Calculated properties

Formula & Space group & System & Theory & Remark & Result & expt. \\
\hline
ZrHfAsP & P6$_3$mc & Se atom occupying a P lattice site (Se$_{P}$), substitution level 1/8 & r2SCAN & - & substitution energy 0.82 eV & - \\
ZnCu$_2$O$_4$ & R3m & Au atom occupying a Zn lattice site (Au$_{Zn}$) (6-fold site), substitution level 1/4 & HSE06 & doubtful: this method may have relaxed the cell to another structure than the given one & density of states within about 0.4 eV of the Fermi level 0.325 states/eV per atom & - \\
Ga$_4$CaO$_7$ & C2/c & In atom occupying a Ga lattice site (In$_{Ga}$) (site 2 of 2), substitution level 1/8 & MACE-MPA-0+D3(BJ) (machine-learned potential) & - & substitution energy 1.41 eV & - \\
Cu$_2$AgAu & Pmmm & neutral antisite Ag on the Cu sublattice (Ag$_{Cu}$), supercell of 32 atoms & r²SCAN+SOC & - & density of states within about 0.4 eV of the Fermi level 0.264 states/eV per atom & - \\
Al$_4$CuRh$_5$(110) surface & P4/mmm & 8.4 Å thick & r2SCAN & - & work function 4.79 eV & - \\
AcLi$_2$BS$_4$(100) surface & I$\bar{4}$2m & 12.6 Å thick & r²SCAN+D3(BJ)-ATM & - & surface energy 0.94 J/m² & - \\
Sc$_2$LaO$_4$ & I4$_1$/amd & Mo atom occupying a Sc lattice site (Mo$_{Sc}$), substitution level 1/8 & r2SCAN & - & lattice constant a 6.547 Å; lattice constant c 9.313 Å; mean distance from the doped site to its 6 nearest neighbours 2.455 Å; change in volume per atom -0.348 % & - \\
TaZrHf$_2$S$_8$ & P2/m & neutral antisite Zr on the Hf sublattice (Zr$_{Hf}$) (site 1 of 2), 24-atom supercell, referenced to the pure elements & HSE06+D3(BJ) & doubtful: it includes the strain energy of another functional's geometry & formation energy 0.07 eV & - \\
ZnSrOTe(100) surface & Cmc2$_1$ & 10.6 Å thick & r2SCAN & - & surface energy 0.53 J/m² & - \\
Ga$_2$Y$_2$Mg & P4/mbm & - & r2SCAN & - & volume 23.3 Å³ per atom & - \\
Pt$_7$Ti(100) surface & I4/mmm & 5.8 Å thick & LDA & - & density of states within about 0.2 eV of the Fermi level 1.111 states/eV per atom & - \\
Al$_8$Fe$_4$Lu & I4/mmm & neutral interstitial C (C$_{i}$), supercell of 26 atoms & optB88-vdW & - & density of states within about 0.4 eV of the Fermi level 0.547 states/eV per atom; spin polarisation near the Fermi level -20.57 %; net spin moment of the cell 8.252 μB; largest spin moment on one atom 1.316 μB & - \\
LiNbO3-type ZnSnO3 & R3c & Pd substituting for Zn, 1 in 8 & GW (G0W0 from HSE06) & - & calculated widest gap near the Fermi level 2.297 eV; calculated gap between filled and empty levels 2.297 eV & undoped ZnSnO3 (R3c): band gap 3.4 eV \\
Ca2MgSi2O7 & P-421m & Au substituting for Mg, 1 in 4 & DD-PBE0 & - & calculated gap between filled and empty levels 3.862 eV; net spin moment of the cell 1 μB; largest spin moment on one atom 0.452 μB & - \\
beta-NaN$_3$(10$\bar{1}$0) surface & - & 8.4 Å thick & LAK & - & electron affinity 1.92 eV & - \\
In$_2$AlFe$_3$Co$_6$ & Immm & - & MACE-MPA-0 (machine-learned potential) & - & volume 12.8 Å³ per atom & - \\
HgBa$_2$ & I4/mmm & Au atom occupying a Hg lattice site (Au$_{Hg}$), substitution level 1/9 & r2SCAN & - & lattice constant a 4.203 Å; lattice constant c 15.41 Å; mean distance from the doped site to its 8 nearest neighbours 3.488 Å; change in volume per atom -0.918 % & - \\
Co5Si3 & P63/mcm & - & PBEsol & - & density of states within about 0.4 eV of the Fermi level 0.970 states/eV per atom; spin polarisation near the Fermi level -42.88 %; largest spin moment on one atom 0.752 μB & - \\
Ir$_3$S$_2$Te$_4$ & C2/m & - & HSEsol & - & density of states within about 0.4 eV of the Fermi level 0.149 states/eV per atom & - \\
TiY$_8$(101) surface & I4/mmm & 8.8 Å thick & optPBE-vdW & - & work function 3.04 eV & - \\
HfZrS3Se & C2/m & sheet, 5 layers & LDA & - & ionization energy 6.20 eV & - \\
Ni$_5$Co$_4$(001) surface & I4/mmm & 6.9 Å thick & HISS & doubtful: the run may have ended in a false, metastable or unconverged electronic or spin state & density of states within about 0.2 eV of the Fermi level 0.159 states/eV per atom; spin polarisation near the Fermi level 54.05 %; largest spin moment on one atom 2.447 μB & - \\
Zn2TiSnO6 & R3 & - & PBEsol & - & bulk modulus 195 GPa & - \\
ZnMg$_4$Ca$_2$(0001) surface & R$\bar{3}$m & 14.8 Å thick & PBEsol & - & surface energy 0.68 J/m² & - \\
WHfSi$_2$C$_4$(11$\bar{2}$0) surface & P3m1 & 4.8 Å thick & r2SCAN & - & surface energy 1.83 J/m² & - \\
ScAsO$_3$ & R3m & - & r2SCAN & - & volume 14.6 Å³ per atom & - \\
Al$_6$InScN$_8$ & P3m1 & neutral Al vacancy (V$_{Al}$) (site 3 of 6), supercell of 48 atoms & r2SCAN & - & net spin moment of the cell 3 μB; largest spin moment on one atom 0.572 μB & - \\
PdSrGe$_3$ & I4mm & Cd atom occupying a Pd lattice site (Cd$_{Pd}$), substitution level 1/5 & r2SCAN & - & substitution energy 1.61 eV & - \\
Al$_2$MgO$_4$ & I4$_1$/amd & Ge atom occupying a Mg lattice site (Ge$_{Mg}$), substitution level 1/4 & r2SCAN & - & substitution energy 6.24 eV & - \\
PtY$_8$Se$_3$S$_4$ & R$\bar{3}$m & neutral Y vacancy (V$_{Y}$) (next to 3 S and 3 Se), supercell of 64 atoms & rMS-RPBEl & - & density of states within about 0.4 eV of the Fermi level 0.424 states/eV per atom & - \\
Al$_5$P$_2$Sb$_3$ & I$\bar{4}$m2 & - & r2SCAN & - & lattice constant a 4.166 Å; lattice constant c 29.47 Å; density 3.649 g/cm³; mean distance to the nearest neighbour 2.518 Å; shortest distance between two atoms 2.445 Å & - \\
Co$_7$Ti$_4$Ge$_6$ & Im$\bar{3}$m & Sb atom occupying a Ge lattice site (Sb$_{Ge}$), 8.33% Sb-doped & r2SCAN & - & density of states within about 0.4 eV of the Fermi level 0.785 states/eV per atom & - \\